First-principles data

At the optB88-vdW//rev-vdW-DF2 level, the reaction CHOH* → COH* + H* on Al/Ni-terminated NiAl(110) (remark: the same calculation in rev-vdW-DF2 missed its lab check) shows an activation energy from the adsorbed reactant of 0.90 eV.
At the HSE06 hybrid DFT level, vacancy-mediated carbon diffusion on the silicon sublattice in diamond cubic silicon (path: the lowest for long-range travel, charge -1) shows a diffusion energy barrier of 2.74 eV.